## Hf$_4$ZnN$_2$ in Cmcm, No. 63
r2SCAN results
plasma frequency ω$_p$: 3.60 eV
RMS Fermi velocity: 5.35 ×10⁵ m/s
ρ·λ: 20.8 ×10⁻¹⁶ Ω m²
ħω_p,min: 2.74 eV
highest plasma frequency ω$_p$ in any direction: 4.61 eV
figure of merit ρλ along the optimal transport axis: 12.2 ×10⁻¹⁶ Ω m²

## Rh$_4$SiSb$_3$ in Pm, No. 6
r2SCAN results
formation energy from the elements: -0.57 eV atom⁻¹

## Zn3Ni4Sb2O12 in C2/c
r2SCAN+U results
magnetic moment per atom: 0.00 Bohr magnetons per atom

## Ca2Au5Si3 in Cmc21
r2SCAN results
V/N: 19.1 A^3/atom

## YbSbI6 in C2
r2SCAN+rVV10 results
occupation n_5p per I atom: 5.2
barycentre of the filled part of the I 5p band referenced to the Fermi energy: -1.69 eV

## Sc$_{12}$Ni$_5$Ga in Immm, No. 71
r2SCAN results
worst-axis ρ$_{0λ}$: 35.6 ×10⁻¹⁶ Ω m²

## CaCuSn in Pnma
r2SCAN results
formation energy from the elements: -0.49 eV atom⁻¹

## SrAuO$_2$ in C2/m, No. 12
r2SCAN results
r2SCAN band gap without spin-orbit coupling: 1.83 eV

## SrMg$_4$ in I4/m, No. 87
r2SCAN results
formation energy from the elements: 0.01 eV atom⁻¹

## ordered Cs$_{0.4}$Rb$_{0.6}$F in C2/m, No. 12
r2SCAN results
electron effective mass along [010]: 0.48 m_e
electron mass 2° off the c-axis: 0.51 m_e
effective mass of electrons at an angle of 2° to the normal of the (100) plane: 0.53 m_e

## Hf2Ni3Au in P4mm
r2SCAN results
mean Bader charge on hafnium atoms: 1.61 e
mean Bader charge on nickel atoms: -0.71 e
mean Bader charge on gold atoms: -1.08 e

## ScTaFeRu in F-43m, No. 216
r2SCAN results
imaginary part of the interband dielectric function at 0.5 eV: 77
imaginary part of the interband dielectric function at 0.75 eV: 47
imaginary part of the interband dielectric function at 1 eV: 34
imaginary part of the interband dielectric function at 1.25 eV: 28
imaginary part of the interband dielectric function at 1.5 eV: 25
imaginary part of the interband dielectric function at 2 eV: 23

## In(SeO$_3$)F in P-1, No. 2
r2SCAN results
pressure derivative of the band gap: 86.7 meV/GPa
computed ∂E$_g$/∂(ln V): -3.95 eV
computed volume deformation potential of the minimum direct band gap: -2.65 eV
bulk modulus under hydrostatic loading: 45.6 GPa

## beta-Ni$_3$Sb in Fm-3m, No. 225
r2SCAN results
remark: elastically unstable
mass density: 9.81 g/cm3

## orthorhombic digallium triselenide
r2SCAN+SOC results
hole-band spin splitting: 0.00 meV
conduction band spin-splitting energy: 0.00 meV
SOC-induced spin-splitting parameter α (conduction band): 0.06 eV Å

## Na2GaVF8 in Cmmm
r2SCAN+U results
volume magnetization μ$_{0M}$: 0.15 T